DFT results

Cu$_{3}$NbTe$_{3}$Se (R3m); r2SCAN+rVV10; in-plane electron effective mass m*$_{ab}$: 1.0 m0; m$_{e}$*[001]: 1.1 m0
TcSbO$_{2}$F$_{8}$ (P2$_{1}$/c); r2SCAN+rVV10; m$_{e}$*[001]: 33 m0
C$_{4}$H$_{14}$N$_{12}$O$_{2}$ (P2$_{1}$/c); r2SCAN+rVV10; electron effective mass at 14° from the normal to the ab plane: 4.0 m0; m$_{e}$*[010]: 7.9 m0; effective electron mass at 14° to the a direction: 17 m0
Rb2HfS3 (Cmcm); r2SCAN+rVV10; m$_{e}$*[001]: 0.28 m0; electron effective mass along the a axis: 2.1 m0; m$_{e}$*[010]: 6.4 m0
La2O2(SO4) (C2/c); DFT-r2SCAN; conduction-band effective mass at 7° from the c axis: 1.8 m0; electron effective mass at 7° from the normal to the bc plane: 1.9 m0; m$_{e}$*[010]: 2.1 m0
KBe$_{2}$ScCl$_{8}$ (R$\bar{3}$); r2SCAN+rVV10; in-plane electron effective mass m*$_{ab}$: 5.5 m0
Hg(SeH)Br (Cm); r2SCAN+rVV10; m$_{e}$*[010]: 0.17 m0; electron effective mass at 16° from the normal to the bc plane: 0.21 m0; conduction-band effective mass at 16° from the c axis: 0.84 m0
MnTcCl$_{6}$ (C2); r2SCAN+U+rVV10; electron effective mass along the a axis: 2.3 m0; m$_{e}$*[010]: 2.4 m0